* Ba2HfZrO6 [P4/mmm]: LAK (remark: doubtful) effective mass of electrons 0.56 m₀
* tetragonal As1 B2 In1 P2 [I-4m2]: PET-OMat-S (machine-learned potential) volume per atom 17 Å^3/atom
* tetragonal ordered Sc0.6In0.4N [I4/mmm], +1.5% biaxial strain parallel to (001): PET-MAD-S 1.6 (machine-learned potential) E_strain 5.584 meV/atom, average of the two in-plane principal stresses (tension taken as positive) 4.853 GPa
* monoclinic Ge9 Si2 Sn1 [Cm]: r2SCAN meta-GGA lattice constant a 14.98 Å, b-axis lattice constant 4.016 Å, c lattice constant 9.628 Å, ρ_calc 4.944 g/cc, mean distance to the closest neighbouring atom 2.441 Å, lattice parameter β (conventional cell) 106.0 °